Calculated properties

PBEsol+D3(BJ) gives a nanosheet of ordered GaTe$_{0.5}$Se$_{0.5}$ (remark: doubtful) an ionization potential of 4.99 eV.
RPBE gives a sheet of WMoS4 (-1.5% biaxial strain in its plane) an ionization potential of 5.60 eV.
r2SCAN gives a nanosheet of Ge$_2$Bi$_3$SbTe$_8$ (both in-plane lattice constants changed by +3%) (remark: doubtful) an ionization potential of 5.38 eV.
HSE06 gives a nanosheet of ordered BiSbSe$_{1.5}$Te$_{1.5}$ (remark: doubtful) an ionization potential of 5.90 eV.
PBE predicts that a nanosheet of MoO$_3$ (both in-plane lattice constants changed by +1.2%) has an ionization potential of 8.56 eV.
PBE0@PBE predicts that a nanosheet of NaLuAsCl (remark: doubtful) has an ionization potential of 5.80 eV.
PBE gives a nanosheet of MoTeSe (remark: doubtful) an ionization potential of 4.86 eV.
PBE predicts that a sheet of HfZrS4 has an ionization potential of 6.27 eV.
PBE gives a nanosheet of ordered Bi$_2$S$_{1.5}$Te$_{1.5}$ (+2% in-plane uniaxial strain perpendicular to the shortest lattice vector) (remark: doubtful) an ionization potential of 5.32 eV.
PBE gives a nanosheet of HfSe$_2$ an ionization potential of 5.58 eV.
PBEsol predicts that a nanosheet of CdSnSSe has an ionization potential of 4.34 eV.
r2SCAN gives a nanosheet of W$_3$S$_5$Se (uniaxial strain ε$_{xx}$ = +0.75%, x ∥ shortest lattice vector) (remark: doubtful) an ionization potential of 5.64 eV.
PBEsol predicts that a nanosheet of BiSb$_3$S$_6$ (at the lattice parameters of BiSb$_3$Se$_6$) (remark: doubtful) has an ionization potential of 6.00 eV.
revPBE gives a nanosheet of ZrSe$_2$ (at the lattice parameters of PtSe$_2$) an ionization potential of 5.47 eV.
PBE gives a nanosheet of PtSe$_2$ an ionization potential of 5.74 eV.
PBE predicts that a sheet of WSeTe (-2.4% biaxial strain in its plane) has an ionization potential of 4.67 eV.